Simulation summary

Al_i in amorphous TiO2, EF = E_CBM − Eg/2
functional: r2SCAN+rVV10 on r2SCAN geometries
remark: not checked against measurements; a learned potential made the glass
thermodynamically stable charge state: 3 e

La2O3 [P-3m1], A-type structure, in shear on (10-11) along [-12-10], other stresses relaxed
functional: RPBE
remark: the same calculation in r2SCAN missed its lab check; the indices depend on the axes' setting, which may be turned 180° about c from the usual one
ideal shear strength (ISS) taken as the first peak in true stress: 3.87 GPa

the gas-phase reaction Mo(CO)5(PF3) → Mo(CO)5 + PF3
functional: a collision-limit estimate on PBE0-D3(BJ)
remark: not checked against measurements
maximum possible log10 k∞ at 200 °C, k∞ in s⁻¹: 0.2
maximum possible log10 k∞ at 300 °C, k∞ in s⁻¹: 3.3
maximum possible log10 k∞ at 400 °C, k∞ in s⁻¹: 5.4

a-Si3N4 with an areal density of 4.3 per nm² for NH2 and 4.3 per nm² for NH, reaction CH3O3S* + H* → MeSO3H at a full inhibitor layer of methanesulfonic acid (bound by MeSO3H + NH2* → CH3SO3* + NH3; 3.4 per nm²), surface cell area 1.16 nm²
functional: transition-state theory on rev-vdW-DF2//r2SCAN+rVV10
remark: r2SCAN+rVV10 missed its lab check on layers' densities and losses; a lower path may exist; its edge-sharing tetrahedra may be unusually reactive; one patch of a glass that a learned potential made; the loss may only thin the layer; the slab has a lower form
log10 of the net rate per site in s⁻¹ at 150 °C, for this reaction in the absence of competing ones: -28.3
log10 of the net rate per site in s⁻¹ at 250 °C, for this reaction in the absence of competing ones: -19.4
log10 of the net rate per site in s⁻¹ at 350 °C, for this reaction in the absence of competing ones: -13.4
log10 of the net rate per site in s⁻¹ at 450 °C, for this reaction in the absence of competing ones: -9.1

gaseous Cu(PMe3), name: (trimethylphosphine)copper
functional: ωB97M-V//ωB97X-D3(BJ)
contribution of copper 4s atomic orbitals to the molecular orbital that loses an electron on vertical ionization: 72 %
contribution of phosphorus 3p atomic orbitals to the molecular orbital that loses an electron on vertical ionization: 8 %
contribution of phosphorus 3s atomic orbitals to the molecular orbital that loses an electron on vertical ionization: 7 %
fraction of the vertically ionized orbital outside the occupied free-atom shells: 8 %
root-mean-square radius of the orbital emptied on vertical ionisation: 2.1 Å

an isolated pair of neutral Hg and Tl atoms, lowest electronic state found, head-on collision, by centre-of-mass energy
functional: scalar-relativistic r2SCAN
remark: not checked against measurements
minimum internuclear distance at a collision energy of 300 eV: 1.070 Å
minimum internuclear distance at a collision energy of 1000 eV: 0.809 Å
minimum internuclear distance at a collision energy of 3000 eV: 0.605 Å

anatase TiO2 supercell of 8 formula units with 1 Ti replaced by Nd and 1 H added interstitially, lowest in energy of the arrangements tried, cell shape and volume relaxed, space group P1, parent anatase cell axes with a ≤ b
functional: PBEsol
remark: not checked against measurements; the cell is polar, so this may be a frozen ferroelectric's response; includes local shifts around the defects
polarization estimated from nominal ionic charges: 6.4 μC cm⁻²

H2S adsorbed on Si(100)-(2×1), with one H on each dimer atom, coverage 0.85 per nm², intact
functional: RPBE-D3//r2SCAN+rVV10
remark: not checked against measurements
adsorption energy (negative if bound): -0.18 eV